Computed values

Calculations on a Zn atom (bonded to 4 O at 1.92 to 2.20 Å; 2.9 Å from the defect's centre; 1.8 Å into the amorphous In3GaZn2O8 from the interface) at an In vacancy with added H (charge 0; 1.7 Å into the amorphous In3GaZn2O8 from the interface) in a stack of amorphous Al2O3 on amorphous In3GaZn2O8 with HSE06 (remark: one small model of the interface) yield a net charge on Zn from ground-state IAO population analysis of 1.52 e.